First-principles data

Compound	Space group	Case	Method	Remark	Result
InAs:Sn (F-43m, [Sn] = 1.1×10²¹ cm⁻³, 6.25% of the As sublattice)	-	periodic array of neutral dopants, at the undoped r2SCAN+rVV10 lattice, no spin-orbit coupling	LAK on r2SCAN geometries	not checked against measurements	Fermi level below the valence band edge (undoped host with as many holes in rigid bands) 0.273 eV; density of states at the Fermi level (undoped host with as many holes in rigid bands) 6.5e+21 per eV per cm³
Ge interstitial in a-W$_{36}$Si$_{14}$N$_{50}$	-	relaxed from the largest voids, mean over sites	r2SCAN meta-GGA	a learned potential made the glass	Bader charge of Ge (at rest) 0.20 e; Bader volume of Ge (at rest) 17.3 Å³; magnetic moment of Ge (at rest) 0 μB; distance from Ge to its nearest atom (at rest) 2.12 Å
monoclinic ZrO2	P21/c	F on O's site next to Nb on Zr's site, charge 0, spin 1, on the O site with 3 Zr at a mean 2.09 Å, about C1 symmetry, nucleus: Nb with 6 O at 2.09 to 2.28 Å and 1 F at 2.22 Å, part of the defect and with the most spin	DD-PBE0 on HSE06 geometries	-	net spin on the atom (in its Voronoi cell) 1.482 electrons
interstitially incorporated O close to where an amorphous Al$_{2}$O$_{3}$ film meets bixbyite-phase In$_{2}$O$_{3}$(001)	-	5.0 Å into the amorphous Al2O3 from interface 1, bonded to 2 Al + 1 O at charge 0, bonded to 3 Al at charge -2	TASK	one site in one model; shallow levels aren't counted; its depth differs with its charge	stable charge with the Fermi level at the VBM of bixbyite In2O3 0.00 e; stable charge with the Fermi level at the CBM of bixbyite In2O3 -2 e
Ge(100)-(2×1), with one OH and one H on each dimer, and every OH on the same side of the row	-	F atom (in F2N; bonded to N; one of 2 alike) of reacted NF3 (split into F2N (on Ge) and F (on Ge)), coverage 0.78 per nm²	HSE06 ΔSCF on r2SCAN+rVV10 geometries	not checked against measurements; other products may be lower; less sure, as electrons probably drifted into a level that the hole pulls down	core-level F 1s binding-energy shift (relative to F bonded to N in gaseous NF3) -4.03 eV
α-aluminum(III) oxide	R$\bar{3}$c	Hg$_\text{Al}$, charge +2, spin 1/2, about C1 symmetry, nucleus: O with 3 Al at 1.92 to 2.10 Å and 1 Hg at 2.05 Å, 2.69 Å from the atom with the most spin	HSE06 hybrid DFT	-	isotropic ¹⁷O hyperfine coupling a -7.67 MHz; axial ¹⁷O hyperfine coupling b (A∥ = a + 2b) -8.83 MHz; quadrupole coupling eQVzz/h of ¹⁷O -9.30 MHz; field-gradient asymmetry η 0.35; net spin on the atom (in its Voronoi cell) 0.045 electrons; net s spin on the atom (in its PAW sphere) 0.001 electrons
oxygen vacancy (V_O) close to the interface between amorphous HfO$_{2}$ and amorphous Al$_{2}$O$_{3}$	-	1.9 Å into the amorphous Al2O3 from interface 1, at a site bonded to 3 Al	HSE06 hybrid DFT	one site in one model; a metastable level; this method missed its lab check; includes rebonding	vertical level above valence band of amorphous HfO2 (charge +1 to 0) 5.05 eV; relaxation energy after the vertical transition (charge +1 to 0) 1.60 eV; vertical level above valence band of amorphous HfO2 (charge 0 to +1) 1.78 eV; relaxation energy after the vertical transition (charge 0 to +1) 1.67 eV; mass-weighted displacement ΔQ between the charge states (+1/0) 2.7 amu^½ Å
baddeleyite-type hafnium(IV) oxide	-	Hg$_\text{Hf}$, charge -1, spin 1/2, about C1 symmetry, nucleus: O with 2 Hf at 2.01 to 2.07 Å and 1 Hg at 2.12 Å, 2.69 Å from the atom with the most spin	HSE06 hybrid DFT	-	isotropic ¹⁷O hyperfine coupling a -51.8 MHz; axial ¹⁷O hyperfine coupling b (A∥ = a + 2b) -35.3 MHz; quadrupole coupling eQVzz/h of ¹⁷O -5.77 MHz; field-gradient asymmetry η 0.22; net spin on the atom (in its Voronoi cell) 0.207 electrons; net s spin on the atom (in its PAW sphere) 0.008 electrons
(101) surface of α-cristobalite SiO$_{2}$ with 4.9 Q³ silanols/nm²	-	band of the bend of OH bonded to Si (mixed with the Si-O stretch of OH bonded to Si; motion of the slab's own bonds; the lower in wavenumber of 2 such; one mode per cell) at the reacting site before the step Hf-O-H* + ZnEt2 → Hf-O-ZnEt* + C2H6 (earlier: HfCl4 binds at O-H and loses Cl as HCl, then H2O replaces the grafted group's Cl with OH, releasing HCl (three times)), 1.6 nm² cell	DFT (PBEsol)	not checked against measurements	infrared intensity (per cell, field normal to the surface) 80 km/mol
reaction HI* → H* + I* on Al-terminated γ-TiAl(110) precovered with 7.3 I per nm²	-	1.37 nm² cell	r2SCAN+rVV10//rev-vdW-DF2	the same calculation in rev-vdW-DF2 missed its lab check on clean surfaces' barriers; the layer has a lower arrangement that the search missed; the surface itself rearranges; counts from the reactant's rearranged layer; the search may have missed a lower arrangement of the layer; may include a further rebuilding of the surface; the slab's lower magnetic state isn't used	energy of the transition state relative to the gas-phase reactant 0.17 eV
a single W adatom on Cu(111) with Pb in a quarter of its top layer	-	-	transition-state theory on r2SCAN+rVV10	not checked against measurements; the adatom is metastable, as it's lower once it enters or rearranges the surface; functionals disagree on its spin; the added element's arrangement is assumed; the prefactor is assumed, and may be tenfold off	rate per path of exchange with a surface atom (25 °C) 2.3e-06 s⁻¹; rate per path of exchange with a surface atom (100 °C) 0.0098 s⁻¹; rate per path of exchange with a surface atom (250 °C) 130 s⁻¹; rate per path of exchange with a surface atom (400 °C) 26000 s⁻¹
molybdenum	Im$\bar{3}$m	random distribution of Cl on the Mo sublattice, 3.0 per 100 lattice sites	DFT (PBEsol)	-	density 10.3 g/cm³; volume change from the perfect crystal with as many sites (uncertain by 0.5 points or more) -0.1 %
indium monophosphide	F$\bar{4}$3m	interstitial Cu at the full screw dislocation core, Burgers vector 1/2⟨110⟩, line along ⟨110⟩, core structure: glide set, reconstructed with a double period, one defect per 16.7 Å of line	r2SCAN meta-GGA	this method missed its lab check in Si; the core shifts or is rebuilt, so it depends on the defects' spacing	binding energy to the dislocation (positive if they attract, Fermi level 0.25 eV above the valence band) 0.86 eV; binding energy to the dislocation (positive if they attract, Fermi level 0.93 eV above the valence band) 1.07 eV
one B atom on free-standing monolayer H-phase MoS$_{2}$ with the closest cross-face pair of S vacancies	-	-	RPBE-D3(0) on r2SCAN+rVV10 geometries	barely checked against measurements	binding energy (at its deepest site, against the free atom, positive if bound) 5.23 eV; energy relative to an adatom on the pristine sheet (at its deepest site) -2.47 eV
cobalt disilicide	Fm$\bar{3}$m	Fe$_\text{i}$	r2SCAN meta-GGA	-	Bader charge of Fe -0.09 e; magnetic moment of Fe 0 μB; relaxation volume 2.6 Å³; shortest Fe-Si distance 2.39 Å; shortest Fe-Co distance 2.60 Å
Zn on Al's site near the interface of amorphous Al2O3 on amorphous InGaZn4O7	-	5.1 Å into the amorphous Al2O3 from interface 2, at a site bonded to 5 O	HSE06 hybrid DFT	one site in one model; this method missed its lab check	isotropic O-17 hyperfine coupling of the atom with the most spin (charge state 0) -121.3 MHz